{"formula": "Fe2CoB2(201) surface", "sg": "P4/mbm, tetragonal", "xc": "RPBE", "RPBE ΔE_ads(*H) [eV]": -0.334, "adsorption energy of CO calculated with the RPBE functional [eV]": -1.28, "RPBE adsorption energy of H relative to that of CO [eV]": 0.95}
{"formula": "FeCo", "sg": "Fd-3m", "case": "(110) surface", "xc": "r2SCAN", "vacuum work function [eV]": 4.8}
{"formula": "spinel ZnSc2O4", "xc": "LDA", "net spin moment [μB per atom]": 0.0}
{"formula": "ScMoO4", "sg": "P-1, triclinic", "xc": "r2SCAN", "crystallographic density Dx [g/cc]": 4.95, "formation energy ΔEcp relative to the most competing phases [meV atom⁻¹]": 51, "energy of cohesion [eV atom⁻¹]": 6.31}
{"formula": "Tc2Ge", "sg": "I4/mmm", "xc": "r2SCAN", "incompressibility [GPa]": 267}
{"formula": "ErRhP", "sg": "Pnma", "xc": "r2SCAN", "remark": "4f moments left out", "net spin moment [μB per atom]": 0.0}
{"formula": "Sc2Mg2Hf", "sg": "R-3m", "xc": "r2SCAN", "mean atomic volume [Å3/atom]": 24}
{"formula": "Pb16FeZr15O48", "sg": "P1, triclinic", "xc": "r2SCAN", "crystallographic density Dx [g/cc]": 7.94, "formation energy ΔEcp relative to the most competing phases [meV atom⁻¹]": 44, "energy of cohesion [eV atom⁻¹]": 6.01}